First-principles data

Calculations on SmSnO (P4/nmm) with WC yield a mean density of states in a window of roughly ±0.2 eV centred on EF of 2.696 states/eV per atom, a spin polarisation near the Fermi level of 85.76 % and a max. atomic spin moment ms of 5.232 μ_B.

With LDA, we obtain for bismuth monotelluride (Fm-3m, no. 225) a mean density of states in a window of roughly ±0.2 eV centred on EF of 0.767 states/eV per atom and a mean magnitude of the group velocity on the Fermi surface of 12.14 10⁵ m/s.

With PBEsol, we obtain for SrNi3B (Imma) a mean density of states in a window of roughly ±0.2 eV centred on EF of 0.433 states/eV per atom, a Hill shear modulus of 51.71 GPa, a modulus of elasticity (Hill average) of 134.0 GPa, a Poisson's ratio νH in the Hill approximation of 0.296, a longitudinal sound velocity vl (polycrystalline) of 5.301 km/s and a vt (polycrystal) of 2.855 km/s.

With rMS-RPBEl, we obtain for CaCuO2 (P4/mmm) (+1.8% shear strain between [001] and [100]) a mean density of states in a window of roughly ±0.2 eV centred on EF of 0.176 states/eV per atom, a mean magnitude of the group velocity on the Fermi surface of 6.796 10⁵ m/s, a strain energy of 0.412 meV/atom and a shear stress τ of 0.607 GPa.

With r2SCAN+SOC, we obtain for Ga1 Mg1 Pt2 (Fm-3m, no. 225) a mean density of states in a window of roughly ±0.2 eV centred on EF of 0.425 states/eV per atom.

With TM, we obtain for Br6 Nb1 V1 (Fm-3m, no. 225) a mean density of states in a window of roughly ±0.2 eV centred on EF of 0.579 states/eV per atom, a spin polarisation near the Fermi level of -86.87 % and a max. atomic spin moment ms of 2.474 μ_B.

With MS-PBEl, we obtain for Au1 Cr3 (Cmmm, no. 65) (remark: not the ground state; doubtful) a mean density of states in a window of roughly ±0.2 eV centred on EF of 0.852 states/eV per atom and a mean magnitude of the group velocity on the Fermi surface of 3.459 10⁵ m/s.

With LDA, we obtain for Ag1 Nb6 Pd3 (Amm2, no. 38) a mean density of states in a window of roughly ±0.2 eV centred on EF of 0.792 states/eV per atom.

Calculations on UPtSn (P-62m) (+0.5% uniaxial strain along [1-100]) with PBEsol yield a mean density of states in a window of roughly ±0.2 eV centred on EF of 2.431 states/eV per atom, a spin polarisation near the Fermi level of 72.67 %, a max. atomic spin moment ms of 2.217 μ_B, a strain energy of 0.216 meV/atom and an applied uniaxial stress (σ > 0 for tension) of 0.366 GPa.

With optPBE-vdW, we obtain for In5 Pd1 Y3 (P-62m, no. 189) a mean density of states in a window of roughly ±0.2 eV centred on EF of 0.331 states/eV per atom.

Calculations on Cu1 V9 (Cmmm, no. 65) with PBEsol yield a mean density of states in a window of roughly ±0.2 eV centred on EF of 1.466 states/eV per atom.

With PBEsol, we obtain for YSc2InN (P4/mmm) (-1.5% biaxial strain in the (100) plane) a mean density of states in a window of roughly ±0.2 eV centred on EF of 0.440 states/eV per atom, a strain energy of 6.598 meV/atom and an average in-plane normal stress (+ tensile, − compressive) of -3.780 GPa.

With r²SCAN, we obtain for Fe4 Ga1 Sc1 (F-43m, no. 216) (tetrahedral spin order) a mean density of states in a window of roughly ±0.2 eV centred on EF of 0.922 states/eV per atom and a max. atomic spin moment ms of 2.227 μ_B.

Calculations on Au3 Ba2 Ga4 Pd1 (P-4m2, no. 115) with HSE06 yield a mean density of states in a window of roughly ±0.2 eV centred on EF of 0.441 states/eV per atom.

With r2SCAN+rVV10, we obtain for Al5 Ir1 Mo4 (P4/mmm, no. 123) a mean density of states in a window of roughly ±0.2 eV centred on EF of 0.566 states/eV per atom.

With HSE06, we obtain for V3W2 (C2/m) a mean density of states in a window of roughly ±0.2 eV centred on EF of 0.692 states/eV per atom.